First-principles data

W3MoTe2Se6 (Pm) by PBE+D3(BJ) → energy of mixing from W3MoTe8 and W3MoSe8 in the Pm structure -7.287 meV/atom